First-principles data

At the r2SCAN meta-GGA level, Al9O14 in C2/m shows a B_0 of 190 GPa.
According to r2SCAN meta-GGA, Be17Nb2 in R-3m has a B_0 of 144 GPa. When it is measured, the bulk modulus is 141 GPa (hR19).
According to r2SCAN meta-GGA, Hg2WMoO8 in Pc has a B_0 of 40 GPa.
At the r²SCAN+U level, Al8MgO16V3 in P1 shows a B_0 of 209 GPa.
At the r²SCAN+rVV10 level, S4SeSnTi2 in P21/c shows a B_0 of 36 GPa.
At the r2SCAN meta-GGA level, O5PaV in Pnma shows a B_0 of 33 GPa.
At the r2SCAN meta-GGA level, Zr8Si8Sb3AsTe4 in Cmm2 shows a B_0 of 100 GPa.
At the r2SCAN meta-GGA level, Er3O12Sb5 in I-43m shows a B_0 of 76 GPa.
According to r2SCAN meta-GGA, ScInAl2O6 in P21/m has a B_0 of 225 GPa.
According to r2SCAN meta-GGA, VRu2Ir2 in C2/c has a B_0 of 331 GPa.
At the r2SCAN meta-GGA level, Ti3Tc3Co in Cmcm shows a B_0 of 210 GPa.
According to r2SCAN meta-GGA, V3O in C2/m has a B_0 of 168 GPa.
At the r2SCAN meta-GGA level, Li17N17Zr9 in R3m shows a B_0 of 135 GPa.
At the r2SCAN meta-GGA level, CsMg2RhTa3O11(OH) in P-1 shows a B_0 of 109 GPa.
According to r2SCAN meta-GGA, Au2N2Zr3 in R-3m has a B_0 of 176 GPa.
At the r2SCAN meta-GGA level, HfZnGe in I4/mmm shows a B_0 of 123 GPa.